compound	symmetry	case	theory	remark	surface energy γ [J/m^2]
IrRh3	I4/mmm	(100) facet, 7.6 Å thick	r2SCAN	-	2.85
Ti2TaMo3	P3m1	(11-20) surface, 4.5 Å film	HSEsol	doubtful: it includes the strain energy of another functional's geometry	2.86
rubidium hydrosulfide	R3m	(11-20) facet, 10.3 Å thick	PBEsol	doubtful: this method may have relaxed the cell to another structure than the given one	0.19
ZrCoGe	P4/nmm	(100) surface, 9.5 Å film	LDA	doubtful: it includes the strain energy of another functional's geometry	2.30
Pd2Ag7	P-31m	(0001) facet, 13.9 Å thick	EAM (force field)	-	0.84
Ta4W5	I4/mmm	(101) facet, 9.1 Å thick	EAM (force field)	-	2.69
Sc2Ag3	I4/mmm	(110) facet, 4.9 Å thick	PET-OMat-S (machine-learned potential)	-	0.98
CoNi4Cu5	C2/m	(110) facet, 10.1 Å thick	PBEsol	-	2.39
CsTl2NbTe4	I-42m	(100) facet, 12.3 Å thick	PBEsol	-	0.17
Y3Cu2Zn4	C2/m	(110) surface, 7.9 Å film	PBEsol	-	1.32
LaAuAgGe2	I-4m2	(100) facet, 6.5 Å thick	r2SCAN	-	1.19
AgCu5Zn4	P4/mmm	(101) surface, 11.4 Å film	r2SCAN	-	1.53
Fe2Si	P-3m1	(11-20) surface, 7.8 Å film	PBEsol	-	2.51
BiPO4	Cmcm	(100) surface, 3.5 Å film	TM	doubtful: it includes the strain energy of another functional's geometry	0.51
NbGe	P2_13	(001) facet, 10.2 Å thick	HSE06	doubtful: it includes the strain energy of another functional's geometry	1.88
neptunium dodecaboride	Fm-3m	(001) facet, 7.4 Å thick	r2SCAN	-	4.04
L12 CrPt3	Pm-3m	(311) facet, 3.5 Å thick	PBEsol	-	2.40
Mg2CoSn	P6_3/mmc	(11-20) facet, 8.8 Å thick	SevenNet-0 (machine-learned potential)	-	0.86
Y4AuCu2Zn	R-3m	(10-10) surface, 7.1 Å film	PBEsol	-	1.31
Ca2Pd3Sb2	C2/m	(100) surface, 14.9 Å film	PBEsol	-	0.81
Ag2CdSiS3Te	Cm	(010) facet, 3.9 Å thick	PBEsol	-	0.38
In2PAs	P-6m2	(11-20) facet, 7.7 Å thick	PBEsol+D3(BJ)	doubtful: it includes the strain energy of another functional's geometry	0.89
Au2AgZn	P4/mmm	(110) surface, 8.5 Å film	HSE06	doubtful: it includes the strain energy of another functional's geometry	0.89
MgLaAgIn	F-43m	(110) surface, 7.7 Å film	HSE06	doubtful: it includes the strain energy of another functional's geometry	0.82
RuRh3	I4/mmm	(100) facet, 3.8 Å thick	r2SCAN+rVV10	doubtful: it includes the strain energy of another functional's geometry	3.05
NiAg2Zn5	I4/mmm	(100) surface, 10.0 Å film	HSE06	doubtful: it includes the strain energy of another functional's geometry	1.02
MnFe3Ni2	C2/m	(001) facet, 10.4 Å thick	MACE-MPA-0 (machine-learned potential)	-	2.56
HfPd4Au4	I4/mmm	(001) facet, 3.9 Å thick	BEEF-vdW	doubtful: it includes the strain energy of another functional's geometry	1.31
ZrAu3	Pmmn	(100) surface, 12.0 Å film	r2SCAN	-	1.36
ZrIrP	P-62m	(10-10) surface, 22.1 Å film	rev-vdW-DF2	doubtful: it includes the strain energy of another functional's geometry	2.38
CaYSe2F	P4/nmm	(100) facet, 5.9 Å thick	BEEF-vdW	doubtful: it includes the strain energy of another functional's geometry	0.82
Ga3PAs2	Cmc21	(010) surface, 10.2 Å film	PBEsol	-	0.59